First-principles data

Crystal	System	Theory	⟨d(Sr–Br)⟩ [Å]	Mean Sr–O(H2O) bond length [Å]	Number of H-bonds donated to outer-shell waters	Number of hydrogen bonds accepted from outer-sphere water molecules
[SrBr(H2O)7]⁺ cation in water	singlet, square-antiprismatic coordination	B3LYP-D4/C-PCM with 12 explicit outer waters	3.436	2.651	12	6